When Mg3MoO6 (space group R-3) is calculated with r2SCAN meta-GGA, the centre of the most intense infrared absorption band is 598 cm⁻¹, the highest infrared intensity among the vibrational modes is 2537 km/mol, the total integrated IR intensity is 11055 km/mol and the largest ω_LO among the polar modes is 814 cm⁻¹.